Within r2SCAN+U, CaO5V2 (space group #59) is found to have a calculated direct gap Eg^dir of 1.71 eV.
Within r2SCAN+rVV10, La3CuCl3 (space group I4132) is found to have a volume of 29.0 Å3/atom.
Within r2SCAN, In2S4Te (space group #87) is found to have a density of 4.31 g cm⁻³ and a formation energy with respect to competing phases of 43 meV per atom.
Within r2SCAN+U, BCrNi2O5 ludwigite is found to have a density of 5.17 g cm⁻³ and a formation energy with respect to competing phases of -42 meV per atom.
Within r2SCAN+U, BaCoO5Sm2 (space group #44) (temperature: 300) (remark: without scattering by spins) is found to have a lattice thermal conductivity along the most conductive direction at 300 K (BTE, r2SCAN+U) of 2.76 W/m-K, a κl,avg (300 K, isotopically pure, BTE, r²SCAN+U) of 2.12 W/m-K, a lattice thermal conductivity along the a axis at 300 K from the Boltzmann transport equation with r2SCAN+U of 2.76 W/m-K, a lattice thermal conductivity along the b axis at 300 K (BTE, r2SCAN+U) of 1.53 W/m-K and a c-axis lattice thermal conductivity at 300 K from the Boltzmann transport equation with r2SCAN+U of 2.06 W/m-K.
Ge2Rb2S5 (space group #15) was studied in r2SCANh, where its calculated band gap equals 3.61 eV.
CaGa2P2 (space group #194) was studied in r2SCAN, where its ΔEf equals -0.81 eV per atom.
Within phonons at Γ and the response to a field (r2SCAN), AlCuS4Sn (space group #74) is found to have an εs (AMSET input) of 12.7 and an effective polar optical phonon energy ħω_po of 40 meV.
Within r2SCAN+U+rVV10, Mn3WO6 (space group R-3) is found to have a wavenumber of the softest optical phonon of 75 1/cm.
Within AMSET without the carriers' screening of phonons (r2SCAN's bands fitted to HSE06's, with spin-orbit coupling), Bi4Se3S3 (space group Pmc21) is found to have a μh (AMSET, 600 K) of 3 cm²/(V s), a maximum p-type power factor at 600 K from AMSET of 2.2 μW/(cm K²), a p-type Seebeck coefficient S (10¹⁹ cm⁻³, 600 K, AMSET) of 403 uV/K, a peak p-type ZT at 600 K with an assumed lattice thermal conductivity of 0.13, a hole mobility μh at 600 K along the second-highest-mobility axis (AMSET) of 4 cm²/(V s) and a hole POP scattering rate at 600 K (undoped crystal) of 340.0 per ps.
Within r2SCAN, a BNbOs(021) slab (space group #55) is found to have an electron work function of 4.44 eV.
Within r2SCAN+rVV10, Y3HgTe2 (space group Immm) is found to have a volume of 28.7 Å3/atom.
Br3PZn3 (space group #6) was studied in HSEsol, where its net magnetization equals 0.00 μ_B/atom.
Within r2SCAN, the (20-21) surface of ThFe4Co (space group P-6m2) is found to have an E_surf of 2.05 J m-2.
Within r2SCAN, InIrSc2 (space group #225) is found to have a shear modulus μ of 40 GPa and a Young's modulus E of 108 GPa.
BiInSr (space group #62) was studied in r2SCAN, where its net magnetization equals 0.00 μ_B/atom.